Computed values

We ran DFT (PBEsol) on the Ca_i defect in alpha-quartz silicon dioxide (at the lowest point of the migration energy curve) (remark: not checked against measurements) and found that its lowest principal value of the elastic dipole (positive if it expands the crystal) (charge +2, Fermi level at the valence band top) is 0.0 eV, its middle principal value of the elastic dipole (positive if it expands the crystal) (charge +2, Fermi level at the valence band top) is 0.6 eV and its highest principal value of the elastic dipole (positive if it expands the crystal) (charge +2, Fermi level at the valence band top) is 6.7 eV.

When the (Cl_C–O_i) defect complex in 4H-silicon carbide (ground-state structure at each charge state q) is calculated with DD-r2SCAN (remark: not checked against measurements), the lowest principal value of the elastic dipole (positive if it expands the crystal) (charge 0) is 22.4 eV, the middle principal value of the elastic dipole (positive if it expands the crystal) (charge 0) is 27.8 eV and the highest principal value of the elastic dipole (positive if it expands the crystal) (charge 0) is 32.8 eV.

When the O_i defect in monoclinic hafnium dioxide (ground-state structure at each charge state q) is calculated with DFT (r2SCAN) (remark: not checked against measurements), the lowest principal value of the elastic dipole (positive if it expands the crystal) (charge -2, Fermi level at the valence band top) is 0.8 eV, the middle principal value of the elastic dipole (positive if it expands the crystal) (charge -2, Fermi level at the valence band top) is 1.4 eV and the highest principal value of the elastic dipole (positive if it expands the crystal) (charge -2, Fermi level at the valence band top) is 12.2 eV.

When F on O's site next to interstitial H in HfZrO4 in Pc (an ordered alloy, in its lowest form at each charge) is calculated with DD-r2SCAN (remark: the pair may not be bound; not checked against measurements), the lowest principal value of the elastic dipole (positive if it expands the crystal) (charge +2, Fermi level at the valence band top) is -2.2 eV, the middle principal value of the elastic dipole (positive if it expands the crystal) (charge +2, Fermi level at the valence band top) is 4.8 eV and the highest principal value of the elastic dipole (positive if it expands the crystal) (charge +2, Fermi level at the valence band top) is 7.6 eV.

When the F_O defect in wurtzite beryllia in P6_3mc (ground-state structure at each charge state q) is calculated with DFT (r2SCAN) (remark: not checked against measurements), the lowest principal value of the elastic dipole (positive if it expands the crystal) (charge -1, Fermi level at the valence band top) is 8.5 eV, the middle principal value of the elastic dipole (positive if it expands the crystal) (charge -1, Fermi level at the valence band top) is 9.2 eV and the highest principal value of the elastic dipole (positive if it expands the crystal) (charge -1, Fermi level at the valence band top) is 20.2 eV.

We ran DFT (r2SCAN) on interstitial Sn in diamond cubic Si in Fd-3m (in the lowest form on its migration path) (remark: this method missed its lab check) and found that its lowest principal value of the elastic dipole (positive if it expands the crystal) (charge +2, Fermi level at the valence band top) is 12.6 eV, its middle principal value of the elastic dipole (positive if it expands the crystal) (charge +2, Fermi level at the valence band top) is 14.8 eV and its highest principal value of the elastic dipole (positive if it expands the crystal) (charge +2, Fermi level at the valence band top) is 15.2 eV.

When the V_Al defect in α-aluminium oxide in R-3c (ground-state structure at each charge state q) is calculated with DD-r2SCAN (remark: not checked against measurements), the lowest principal value of the elastic dipole (positive if it expands the crystal) (charge -3, Fermi level at the valence band top) is -0.9 eV, the middle principal value of the elastic dipole (positive if it expands the crystal) (charge -3, Fermi level at the valence band top) is 17.3 eV and the highest principal value of the elastic dipole (positive if it expands the crystal) (charge -3, Fermi level at the valence band top) is 17.3 eV.

When the O_i defect in rutile stannic oxide (ground-state structure at each charge state q) is calculated with DFT (r2SCAN) (remark: not checked against measurements), the lowest principal value of the elastic dipole (positive if it expands the crystal) (charge 0) is 0.4 eV, the middle principal value of the elastic dipole (positive if it expands the crystal) (charge 0) is 11.3 eV and the highest principal value of the elastic dipole (positive if it expands the crystal) (charge 0) is 13.4 eV.